Calculated properties

crystal & symmetry & functional & remark & directionally averaged hole effective mass (harmonic mean) [m_e] \\
\hline
triclinic LuSc$_5$IrO$_{12}$ & P1 & DFT (r2SCAN) & doubtful & 2.513 \\